Computed values

AgNiAlF₆ in P3̄1c by r2SCAN+U -> F 2p electron count per atom (filled states) 5.7, centre of gravity of the occupied F 2p states with respect to the top of the valence band -4.62 eV
Tl2Cd3F8 in C2/m by r2SCAN -> Tl 6s electron count per atom (filled states) 1.9, centre of gravity of the occupied Tl 6s states with respect to the top of the valence band -1.83 eV, Tl 6p electron count per atom (filled states) 0.4, centre of gravity of the occupied Tl 6p states with respect to the top of the valence band -2.58 eV, Cd 4d electron count per atom (filled states) 9.9, centre of gravity of the occupied Cd 4d states with respect to the top of the valence band -5.85 eV
C₄H₁₃Cl₂N₅O₂ in C2/c by r2SCAN+rVV10 -> N 2p electron count per atom (filled states) 3.6, centre of gravity of the occupied N 2p states with respect to the top of the valence band -5.72 eV, Cl 3p electron count per atom (filled states) 5.7, centre of gravity of the occupied Cl 3p states with respect to the top of the valence band -1.26 eV
CaCu5-type GdCo₅ by r2SCAN -> Gd 5d electron count per atom (filled states) 2.5, normalized first moment of the occupied Gd 5d projected density of states about E_F -2.89 eV, Gd 4f electron count per atom (filled states) 7.0, normalized first moment of the occupied Gd 4f projected density of states about E_F -4.89 eV, Co 3d electron count per atom (filled states) 7.7, normalized first moment of the occupied Co 3d projected density of states about E_F -2.85 eV
K₃Ce₂NpN₆ in C2/m by r2SCAN -> K 3p electron count per atom (filled states) 6.0, centre of gravity of the occupied K 3p states with respect to the top of the valence band -14.04 eV, Ce 5d electron count per atom (filled states) 1.7, centre of gravity of the occupied Ce 5d states with respect to the top of the valence band -2.11 eV, Ce 4f electron count per atom (filled states) 1.0, centre of gravity of the occupied Ce 4f states with respect to the top of the valence band -0.83 eV
ScTi₂In in Cmcm by r2SCAN -> In 5p electron count per atom (filled states) 2.9, normalized first moment of the occupied In 5p projected density of states about E_F -2.18 eV
PdPt5Bi in P4/mmm by r2SCAN -> Pd 4d electron count per atom (filled states) 9.2, normalized first moment of the occupied Pd 4d projected density of states about E_F -2.71 eV, Pt 5d electron count per atom (filled states) 9.0, normalized first moment of the occupied Pt 5d projected density of states about E_F -3.03 eV, Bi 6s electron count per atom (filled states) 1.8, normalized first moment of the occupied Bi 6s projected density of states about E_F -11.39 eV
Am(SO₄)₂·4H₂O in Fddd by r2SCAN+rVV10 -> Am 6d electron count per atom (filled states) 1.4, centre of gravity of the occupied Am 6d states with respect to the top of the valence band -4.47 eV, Am 5f electron count per atom (filled states) 5.7, centre of gravity of the occupied Am 5f states with respect to the top of the valence band -1.34 eV, H 1s electron count per atom (filled states) 0.4, centre of gravity of the occupied H 1s states with respect to the top of the valence band -6.95 eV
Cu₃Se₂F₂ in P2₁/c by r2SCAN -> Cu 3d electron count per atom (filled states) 9.5, normalized first moment of the occupied Cu 3d projected density of states about E_F -2.50 eV, Se 4p electron count per atom (filled states) 4.6, normalized first moment of the occupied Se 4p projected density of states about E_F -3.23 eV, F 2p electron count per atom (filled states) 5.7, normalized first moment of the occupied F 2p projected density of states about E_F -5.43 eV
C₁₅H₁₃Br₄NO₄ in P1̄ by r2SCAN+rVV10 -> C 2p electron count per atom (filled states) 2.6, centre of gravity of the occupied C 2p states with respect to the top of the valence band -5.36 eV, H 1s electron count per atom (filled states) 0.7, centre of gravity of the occupied H 1s states with respect to the top of the valence band -5.31 eV, O 2p electron count per atom (filled states) 4.4, centre of gravity of the occupied O 2p states with respect to the top of the valence band -4.11 eV
C₃H₆Br₂Cu₂N₆ in P2₁/m by r2SCAN+rVV10 -> H 1s electron count per atom (filled states) 0.4, centre of gravity of the occupied H 1s states with respect to the top of the valence band -8.75 eV, Br 4p electron count per atom (filled states) 5.5, centre of gravity of the occupied Br 4p states with respect to the top of the valence band -3.77 eV
TiTaPdCu in P4mm by r2SCAN -> Ti 3d electron count per atom (filled states) 2.8, normalized first moment of the occupied Ti 3d projected density of states about E_F -1.99 eV, Ta 5d electron count per atom (filled states) 4.1, normalized first moment of the occupied Ta 5d projected density of states about E_F -2.37 eV, Pd 4d electron count per atom (filled states) 9.3, normalized first moment of the occupied Pd 4d projected density of states about E_F -3.77 eV